Calculations on the (011) surface of La4PdAu3 [Pmm2] (ending in Au over Au and La and, on the other side, ending in La over La and Pd) with r2SCAN yield a mean surface energy of 1.12 J/m² and a mean tensile surface stress averaged over directions of 0.4 N/m. Calculations on the (100) surface of NpH2 [Fm-3m] (ending in 2 H over Np and, on the other side, ending in Np over 2 H) with r2SCAN yield a mean surface energy of 1.54 J/m² and a mean tensile surface stress averaged over directions of 1.5 N/m. With r2SCAN+U, we obtain for the (100) surface of BaCoP2O7 [P-1] (ending in O over O and BaCoO) a mean surface energy of 0.68 J/m², a filled surface states above valence top of 0.15 eV, an empty surface states below conduction bottom of 0.38 eV and a mean tensile surface stress averaged over directions of 0.3 N/m. With r2SCAN, we obtain for a (111)-oriented surface of antiperovskite Co₃ZnC (C termination above Co₃Zn and, on the other side, Co₃Zn termination above C) a mean surface energy of 2.19 J/m² and a mean tensile surface stress averaged over directions of 1.8 N/m.